Simulation summary

PBEsol predicts that Ga2Al4P3As3 (P3m1) has a transverse elastic wave velocity in the polycrystal of 3.428 km s⁻¹ and a Debye characteristic temperature from elastic data of 408.2 K.